First-principles data

SiC [P63mc], C on Si's site at the C core of the basal 30° Shockley partial, 4H polytype, Burgers vector 1/3⟨1-100⟩, line along ⟨11-20⟩, glide plane (0001), core structure: glide set, with its core atoms paired along the line, one defect per 12.3 Å of line by DFT-r2SCAN (remark: not checked against measurements) -> (0/-1) transition level above the bulk valence band maximum for the defect at the dislocation core 1.77 eV
GaAs (gallium monoarsenide) [F4̄3m], C_Ga at the Ga core of the vacancy-type Frank partial dislocation, (111) stacking fault bounded by a 1/3⟨111⟩ partial running along ⟨110⟩, minimum-energy core found, linear defect density 1 per 16.0 Å by DFT-r2SCAN (remark: not checked against measurements; includes the potential of a charged line, which depends on the cell) -> (+1/-1) transition level above the bulk valence band maximum for the defect at the dislocation core 0.26 eV
Si (elemental silicon) [Fd3̄m], Si-site Zn impurity at the 30-degree Shockley partial dislocation, Burgers vector 1/6⟨112⟩, line along ⟨110⟩, glide plane (111), core structure: glide set, with its core atoms paired along the line, one defect per 15.4 Å of line by DFT-r2SCAN (remark: not checked against measurements) -> (0/-1) transition level above the bulk valence band maximum for the defect at the dislocation core 0.46 eV, bulk defect level (+1/0) above Ev 0.01 eV, bulk defect level (0/-1) above Ev 0.16 eV, bulk defect level (-1/-2) above Ev 0.45 eV
GaN [P63mc], interstitial Na at the threading mixed (a+c) dislocation, Burgers vector 1/3⟨11-23⟩, line along [0001], glide plane (1-100), lowest core structure found, one defect per 10.4 Å of line by DFT-r2SCAN (remark: not checked against measurements) -> (+1/-1) transition level above the bulk valence band maximum for the defect at the dislocation core 1.37 eV